DFT results

1. AlGa3N2As2 in Cmm2: MGGAC density of states within about 0.2 eV of the Fermi level 0.092 states/eV per atom
2. AlTiH6 in R-3: DFT-PBEsol lowest optical phonon at the zone centre (negative if imaginary) -552.3 cm⁻¹
3. InLaS2 in R-3m: TASK mean electron effective mass 2.20 electron masses
4. Cu2SrSe2 in I4/mmm: PET-MAD-S 1.6 (machine-learned potential) elastic constant C44 16.62 GPa, Poisson's ratio (Hill average) 0.320, longitudinal speed of sound in a polycrystal 4.022 km/s, transverse speed of sound in a polycrystal 2.070 km/s, elastic Debye temperature 253.6 K
5. HfTaNi4Si4 in Cmmm, at 15 GPa: DFT (r2SCAN) volume 12.2 Å³ per atom
6. Hf2RhCu3 in P4mm: DFT (LDA) (remark: doubtful: it includes the strain energy of another functional's geometry) formation energy -0.36 eV per atom
7. SnAu2Mg in P4/mmm: PET-OMAD-S (machine-learned potential) elastic constant C11 108.3 GPa, elastic constant C12 58.84 GPa, elastic constant C13 86.37 GPa, elastic constant C33 113.1 GPa, elastic constant C44 18.51 GPa
8. CdCa2SeO6 in R-3: DFT (LDA) mean electron effective mass 0.53 electron masses
9. LaBaNO in R3m: PET-OMat-S (machine-learned potential) (remark: doubtful: the cell is unstable against strain in DFT) elastic constant C44 16.86 GPa, Poisson's ratio (Hill average) 0.393, longitudinal speed of sound in a polycrystal 4.201 km/s, transverse speed of sound in a polycrystal 1.764 km/s, elastic Debye temperature 217.8 K
10. Ta3Si in I4/mmm: vdW-DF-cx formation energy -0.09 eV per atom [experiment: Ta3Si (P42/n): formation enthalpy = -37 kcal/mol (298 K)]
11. LiBC4P4 in P-43m: DFT (r2SCAN) (remark: without LO-TO splitting) highest zone-center phonon frequency 1502 cm⁻¹
12. Al2InS3 in C2/m: rVV10 hole mass (harmonic mean over directions) 1.294 m_e, shear modulus (Hill average) 14.24 GPa, Young's modulus (Hill average) 36.58 GPa, Poisson's ratio (Hill average) 0.284